First-principles data

Within LAK, W₂NiAl₃ (space group R3̄m, #166) (-3% uniaxial strain along [0001]) is found to have a density of states within about 0.2 eV of the Fermi level of 0.364 states/eV per atom.
NbRhCo₂ (space group P4/mmm, #123) was studied in DFT (LDA), where its density of states within about 0.2 eV of the Fermi level equals 0.847 states/eV per atom, its mean Fermi velocity equals 3.231 10⁵ m/s, its shear modulus (Hill average) equals 155.9 GPa, its Young's modulus (Hill average) equals 395.8 GPa, its elastic constant C11 equals 441.5 GPa and its elastic constant C12 equals 223.2 GPa.
Within r2SCAN+SOC, MnSe₂ (manganese diselenide) (space group P6₃/mmc, #194) (on the lattice of VSe2) is found to have a density of states within about 0.2 eV of the Fermi level of 0.310 states/eV per atom, a largest spin moment on one atom of 3.417 μB and a largest orbital moment on one atom, in size of 0.024 μB. Measurements on unstrained MnSe2 (pyrite, Pa-3) find an ordered moment of 5 μB (for Mn).
V₆AlGe (space group Amm2, #38) was studied in HISS, where its density of states within about 0.2 eV of the Fermi level equals 0.398 states/eV per atom.